First-principles data

1. O vacancy in the vicinity of the a-In3GaZn2O8/a-HfO2 interface, 6.4 Å into the amorphous In3GaZn2O8 from interface 1, at a site bonded to 1 Ga + 2 In + 1 Zn: DFT-HSE06 (remark: one site in one model) total spin magnetization in charge state +2 0.00 μB, shortest In-Zn distance across the vacancy in charge state +2 3.38 angstrom
2. an O vacancy with added S near the interface of amorphous Al2O3 on amorphous InGaZnO4, 2.4 Å into the amorphous InGaZnO4 from interface 1: DFT-HSE06 (remark: one site in one model) total spin magnetization in charge state +4 0.00 μB, closest-neighbor bond length of the S atom, to O, charge state +4 1.498 angstrom, IAO charge of the S atom, charge state +4 1.09 e
3. O vacancy close to the GaN(0001)/Al2O3 interface, 1.1 Å into the amorphous Al2O3 from interface 1, the Ga face, (0001), of GaN against Al2O3, at a site bonded to 2 Al + 1 Ga: DFT-HSE06 (remark: one site in one model) total spin magnetization in charge state 0 0.00 μB, shortest Al-Ga distance across the vacancy in charge state 0 2.98 angstrom
4. V_O + N near the interface of a-SiO2 on a-InGaZnO4 (model 2), 1.8 Å into the amorphous SiO2 from interface 2: DFT-HSE06 (remark: one site in one model) total spin magnetization in charge state 0 1 μB, closest-neighbor bond length of the N atom, to Si, charge state 0 1.707 angstrom, IAO charge of the N atom, charge state 0 -0.78 e, peak single-atom spin from Hirshfeld population analysis, on N, in the 0 charge state 0.80 μB
5. H on Se's site in free-standing monolayer 1T-SnSe2: DFT-HSE06 (remark: a carrier spreads over the cell; such sites, shapes and spins missed their lab check) overall spin moment when the charge is 0 1 μB, nearest-neighbor H–Sn distance in charge state 0 1.76 angstrom, Bader (QTAIM) charge of the H atom, q = 0 -0.38 e
6. iodine ad-atom on a single freestanding sheet of 2H-phase WS2: DFT-HSE06 (remark: such sites, shapes and spins missed their lab check) overall spin moment when the charge is +1 0.0 μB, nearest-neighbor I–S distance in charge state +1 2.40 angstrom, vertical height of I above the outermost atomic layer of the monolayer, charge state +1 2.32 angstrom, Bader (QTAIM) charge of the I atom, q = +1 0.26 e, overall spin moment when the charge is 0 1 μB, nearest-neighbor I–S distance in charge state 0 2.96 angstrom
7. C_i near the SiO2/4H-SiC interface on the polar c-plane faces, 3.3 Å into the amorphous SiO2 from interface 1, the Si face, (0001), of 4H-SiC against SiO2, bonded to 1 O + 1 Si at charge +2, bonded to 1 O + 2 Si at charge -2: DFT-HSE06 (remark: one site in one model) total spin magnetization in charge state 0 0.00 μB, closest-neighbor bond length of the C atom, to O, charge state 0 1.212 angstrom, IAO charge of the C atom, charge state 0 -0.18 e
8. V_GaH_3 near the interface of amorphous HfO2 on amorphous InGa3Zn2O8, 3.0 Å into the amorphous InGa3Zn2O8 from interface 1: DFT-HSE06 (remark: one site in one model) total spin magnetization in charge state 0 0.00 μB
9. interstitial H near the interface of ZrO2/SiO2 on Si(001), 1.7 Å into the amorphous SiO2 from interface 1, the upper (001) face of Si against SiO2, bonded to 1 O at charge +1, bonded to 1 Si at charge -1: DFT-HSE06 (remark: one site in one model) total spin magnetization in charge state 0 1 μB, IAO charge of the H atom, charge state 0 0.01 e, peak single-atom spin from Hirshfeld population analysis, on H, in the 0 charge state 0.75 μB
10. single Na atom adsorbed on suspended single-layer black phosphorus: DFT-HSE06 (remark: such sites, shapes and spins missed their lab check) overall spin moment when the charge is +1 0.0 μB, nearest-neighbor Na–P distance in charge state +1 2.86 angstrom, vertical height of Na above the outermost atomic layer of the monolayer, charge state +1 2.08 angstrom, Bader (QTAIM) charge of the Na atom, q = +1 0.89 e, overall spin moment when the charge is 0 1 μB, nearest-neighbor Na–P distance in charge state 0 2.85 angstrom
11. V_O–H complex near the Si(001)/Al2O3 interface, 0.2 Å into the amorphous Al2O3 from interface 1, the upper (001) face of Si against Al2O3: DFT-HSE06 (remark: one site in one model; its depth differs with its charge) total spin magnetization in charge state -1 0.00 μB, closest-neighbor bond length of the H atom, to Al, charge state -1 1.74 angstrom, IAO charge of the H atom, charge state -1 -0.23 e
12. substitutional defect Mn_W in an unsupported 2H-WSe2 sheet one monolayer thick: DFT-HSE06 (remark: may be a broken-symmetry spin state; such sites, shapes and spins missed their lab check) overall spin moment when the charge is +1 0.0 μB, overall spin moment when the charge is 0 1 μB, overall spin moment when the charge is -1 2 μB, overall spin moment when the charge is -2 3 μB
13. C_S in free-standing monolayer 2H-MoS2 under 2% biaxial tensile strain: DFT-HSE06 (remark: such sites, shapes and spins missed their lab check) overall spin moment when the charge is 0 0.0 μB, nearest-neighbor C–Mo distance in charge state 0 2.03 angstrom, Bader (QTAIM) charge of the C atom, q = 0 -0.86 e, overall spin moment when the charge is -1 1 μB, nearest-neighbor C–Mo distance in charge state -1 2.04 angstrom, Bader (QTAIM) charge of the C atom, q = -1 -0.93 e
14. O vacancy with added Cl near the amorphous Al2O3/amorphous InGa3Zn2O8 interface, 0.7 Å into the amorphous Al2O3 from interface 1: DFT-HSE06 (remark: one site in one model) total spin magnetization in charge state +1 0.00 μB, closest-neighbor bond length of the Cl atom, to Al, charge state +1 2.192 angstrom, IAO charge of the Cl atom, charge state +1 -0.09 e
15. interstitial H atom in the vicinity of the a-Al2O3/a-In3GaZn2O8 interface, 0.5 Å into the amorphous Al2O3 from interface 2, bonded to 1 O at charge +1, bonded to 1 In + 1 Zn at charge -1: DFT-HSE06 (remark: one site in one model) total spin magnetization in charge state 0 1 μB, IAO charge of the H atom, charge state 0 0.03 e, peak single-atom spin from Hirshfeld population analysis, on H, in the 0 charge state 0.34 μB
16. a regular Si-Si bond near the interface of SiO2 on Si0.5Ge0.5(001) strained to Si, 1.4 Å into the Si0.5Ge0.5 from interface 1, at a site bonded to 1 Ge + 1 O + 2 Si: DFT-HSE06 (remark: one site in one model) total spin magnetization in charge state +2 0.00 μB, closest Si–Si distance across the vacancy at charge +2 3.06 angstrom
17. interstitial H near the interface of SiO2 on Si(111), 2.5 Å into the Si from interface 2, bonded to 2 Si at charge +1, bonded to 1 Si at charge -1: DFT-HSE06 (remark: one site in one model) total spin magnetization in charge state -1 0.00 μB, closest-neighbor bond length of the H atom, to Si, charge state -1 1.712 angstrom, IAO charge of the H atom, charge state -1 -0.25 e
18. free-standing monolayer h-BN with a single N vacancy, in a periodic sheet of 71 atoms: r2SCAN+rVV10 magnetic moment from the integrated net spin density 1 μB, radius of the widest straight channel through the sheet (to the nuclei) 1.39 Å, out-of-plane buckling 0.51 Å, largest displacement of an atom as the defect relaxes 0.36 Å
19. an adatom of Sb on free-standing monolayer 1T-HfS2: DFT-HSE06 (remark: such sites, shapes and spins missed their lab check) overall spin moment when the charge is +2 1 μB, nearest-neighbor Sb–S distance in charge state +2 2.47 angstrom, vertical height of Sb above the outermost atomic layer of the monolayer, charge state +2 1.77 angstrom, Bader (QTAIM) charge of the Sb atom, q = +2 1.07 e, overall spin moment when the charge is +1 2 μB, nearest-neighbor Sb–S distance in charge state +1 2.46 angstrom
20. vacant O site with 2 fluorine atoms introduced, located close to where amorphous Al2O3 meets the (001) face of bixbyite In2O3, 1.2 Å into the amorphous Al2O3 from interface 1: DFT-HSE06 (remark: one site in one model) total spin magnetization in charge state 0 0.00 μB
21. interstitial H near the interface of amorphous HfO2 on amorphous InGaZnO4, 1.0 Å into the amorphous InGaZnO4 from interface 1, bonded to 1 O at charge +1, bonded to 1 In + 1 Zn at charge -1: DFT-HSE06 (remark: one site in one model) total spin magnetization in charge state -1 0.00 μB, closest-neighbor bond length of the H atom, to Zn, charge state -1 1.718 angstrom, IAO charge of the H atom, charge state -1 -0.34 e
22. O_i point defect near the SiO2-on-Si3N4 interface, 0.5 Å into the amorphous Si3N4 from interface 1, bonded to 2 Si at charge +1, bonded to 2 Si at charge -2: DFT-HSE06 (remark: one site in one model; its depth differs with its charge) total spin magnetization in charge state -2 0.00 μB, closest-neighbor bond length of the O atom, to Si, charge state -2 1.591 angstrom, IAO charge of the O atom, charge state -2 -0.93 e
23. O vacancy in the vicinity of the a-Al2O3/a-ZrO2 interface, 0.1 Å into the amorphous Al2O3 from interface 1, at a site bonded to 1 Al + 2 Zr: DFT-HSE06 (remark: one site in one model; the defect moves or rebonds away from this site) total spin magnetization in charge state +2 0.00 μB, closest Zr–Zr distance across the vacancy at charge +2 3.27 angstrom
24. N vacancy near the Si3N4/polar-GaN interfaces, 3.9 Å into the GaN from interface 1, the Ga face, (0001), of GaN against Si3N4, at a site bonded to 4 Ga: DFT-HSE06 (remark: one site in one model) total spin magnetization in charge state -1 0.00 μB, closest Ga–Ga distance across the vacancy at charge -1 2.66 angstrom